First-principles data

formula  case  method  remark  result
aqueous cleavage of the Si-O bond of Si(CH2Cl)(OH)2-OSiH3 (a cluster model of a low-k film or a silane's monolayer) by water (helped by H3PO4)  3 additional explicit H₂O, etchant at 1 mol L⁻¹, associative reaction path  ωB97M-V/C-PCM//B3LYP-D4  this method missed its lab check; the change with temperature is unreliable  decadic logarithm of the Eyring–Polanyi rate per bond in s⁻¹ at 80 °C with etchant at 1 mol dm⁻³ -3.2; decadic logarithm of the Eyring–Polanyi rate per bond in s⁻¹ at 160 °C with etchant at 1 mol dm⁻³ -2.5
the reaction CH3CCH2* → CH3CCH* + H* on Mo(110)  -  rev-vdW-DF2  this method missed its lab check; no saddle, as the path falls straight to the products; the top lies below the separated reactants or products  peak energy of the proposed reaction pathway with respect to the adsorbed reactant -0.04 eV
wurtzite-structure Al0.83Sc0.17N with 12.5% anion-site occupancy by oxygen and 4.17% charge-compensating metal-site vacancies  σ = 0, monodomain, single SQS configuration, Al38Sc8N42O6  LDA  not checked against measurements  piezoelectric stress coefficient e33 2.46 C/m2; piezoelectric stress coefficient e31 -0.90 C/m2; piezoelectric stress coefficient e15 -0.30 C/m2; e31,f -2.25 C/m2
gas-phase dissociative ionization e⁻ + Ni(CO)2(thf) → Ni(CO)(thf) + CO⁺ + 2 e⁻  thf: tetrahydrofuran  PBE0-D3(BJ)//ωB97X-D3(BJ)  not checked against measurements  thermochemical onset at 0 K 15.35 eV
pristine (110) facet of rutile-type TiO2  Cl atom (in Cl3Hf; bonded to Hf) of the adsorbed product of the step HfCl4 → HfCl3* + Cl*, coverage = 0.87/nm2  r2SCAN ΔSCF on r2SCAN+rVV10 geometries  not checked against measurements; the product may have lower forms  Cl 2p3/2 core-level shift (CLS) from the line of Cl bound to Hf in gas-phase HfCl4 -1.81 eV; Cl 2p3/2 BE shift, initial-state part (reference: Cl bonded to Hf in gas-phase HfCl4) -0.60 eV; Cl 2p3/2 core-level shift minus its initial-state part, relative to Cl bonded to Hf in gas-phase HfCl4 -1.21 eV
Pd at the coincidence interface of Cu(111) with Ta-terminated WC-type TaN(0001)  substituting on the most compressed Cu site, one solute atom per 0.66 nm², matched at 4:3 surface cells, rotated by 30°, TaN strained by -0.6% and -0.6%  r2SCAN  not checked against measurements; an idealized interface, with no sites tried inside the TaN  impurity segregation energy with respect to the substitutional position in bulk Cu (negative = attractive) 0.01 eV
gas-phase electron-impact dissociative ionization OsOF3 + e⁻ → O⁺ + OsF3 + 2e⁻  -  r2SCAN-D4//ωB97X-D3(BJ)  not checked against measurements  thermochemical onset at 0 K 19.46 eV
first transition state (TS1) along the pathway by which HCl breaks the Si–O bond of Si(OSiH3)(OH)2-OSiH3 (a cluster representing SiO2) in water  3 further explicit waters, etchant at 1 mol/L, its parts already together, associative path; at this point: Si-Cl forms and 2 H transfers  ωB97M-V/SMD//B3LYP-D4  -  Wiberg bond index of the Si–O bond to the leaving group 0.44; IAO net charge q(Si) of the central atom 1.78 e; q_IAO(leaving O) -0.88 e; Wiberg bond index of the forming Si–Cl bond 0.55